DFT results

## Sc₆Bi₂SbS₃ in C2/m, #12, +0.8% uniaxial strain along [010]
HISS results
electronic DOS in a window of about ±0.4 eV centered on the Fermi energy: 0.359 states/eV per atom
strain energy Es: 0.516 meV atom⁻¹
longitudinal stress in uniaxial tension (+) or compression (−): 0.911 GPa

## Cd₂Hg₂STe₃ in Pmm2, #25
DFT-r2SCAN results
average volume per atom: 32.7 Å3/atom

## La₃Y₃Zn₃AlSn₂ in Imm2, #44
MACE-MPA-0 (machine-learned potential) results
remark: without LO-TO splitting
highest optical phonon frequency at Γ: 203 cm⁻¹

## LiCuGa2O4 in P-6m2
DFT-r2SCAN results
remark: doubtful
hole effective mass mh* harmonically averaged over directions: 5.521 m_e